Simulation summary

According to r2SCAN+rVV10, tetragonal TiHfPb$_{2}$O$_{6}$ [I4mm] has a density of 9.27 g/cm³, an energy above competing phases of 19 meV/atom and a cohesive energy of 6.19 eV/atom.
At the r2SCAN+U level, monoclinic TiBeLiF$_{7}$ [Cm] shows a density of 2.46 g/cm³ and an energy above competing phases of 28 meV/atom.
At the r2SCAN+rVV10 level, V3Te2Se [P63/mmc] shows a density of 6.37 g/cm³, an energy above competing phases of 35 meV/atom and a cohesive energy of 4.49 eV/atom.
According to DFT (r2SCAN), tetragonal AgCa$_{4}$O$_{5}$ [I4/m] has a density of 4.29 g/cm³, an energy above competing phases of 40 meV/atom, a cohesive energy of 5.12 eV/atom and a states at Fermi level of 0.45 per eV per atom.
At the r2SCAN+U level, TiGeMoO6 [Pmn21] shows a density of 5.54 g/cm³ and an energy above competing phases of 33 meV/atom.
At the DFT (r2SCAN) level, tetragonal CrMo$_{2}$V [P4/nmm] shows a density of 8.46 g/cm³, an energy above competing phases of 17 meV/atom, a cohesive energy of 4.94 eV/atom and a states at Fermi level of 0.41 per eV per atom.
At the DFT (r2SCAN) level, monoclinic MgLa$_{2}$O$_{4}$ [C2/m] shows a density of 5.80 g/cm³ and a cohesive energy of 6.27 eV/atom.
At the DFT (r2SCAN) level, Zr3FeCo8Al4 [Pm-3m] shows a density of 7.15 g/cm³, an energy above competing phases of 43 meV/atom, a cohesive energy of 5.05 eV/atom and a states at Fermi level of 0.26 per eV per atom.
At the r2SCAN+rVV10 level, ScVAsSe2 [P2/c] shows a density of 5.03 g/cm³ and a cohesive energy of 4.68 eV/atom.
According to r2SCAN+rVV10, monoclinic In$_{3}$F$_{5}$ [Pm] has a density of 5.37 g/cm³, an energy above competing phases of 6 meV/atom and a cohesive energy of 3.91 eV/atom.
At the r2SCAN+rVV10 level, AgZn2InTe4 [I-4] shows a density of 5.86 g/cm³, an energy above competing phases of 7 meV/atom and a cohesive energy of 2.82 eV/atom.
At the DFT (r2SCAN) level, cubic AlPO$_{4}$ [P$\bar{4}$3m] shows a density of 3.62 g/cm³, an energy above competing phases of 267 meV/atom and a cohesive energy of 5.65 eV/atom. Measurements on AlPO4 (hexagonal, P3121) find a density of 2.59 g/cm³ (298 K).